Calculations on the recoil ejection of F from the surface of (101) face of low-cristobalite SiO2 carrying 4.9 F atoms per nm² (kick 50° from the outward normal at a random open azimuth to the F atom, which has 1 F-Si bond to the surface and is outermost, 1.63 nm² cell at 0 K, one trajectory after a recoil of 8.901 eV) with r2SCAN molecular dynamics yield a maximum restoring force F_max on F of 4.56 eV/Å, a fluorine height increase Δh at peak force of 0.28 Å, a polar angle of the outgoing velocity as the F comes free of 58 °, a lateral kinetic energy of the F atom as it clears the surface of 0.92 eV, a slab kinetic energy as the F atom clears the surface of 0.41 eV and a max atomic displacement (slab atoms, at the time of F escape) of 0.24 Å.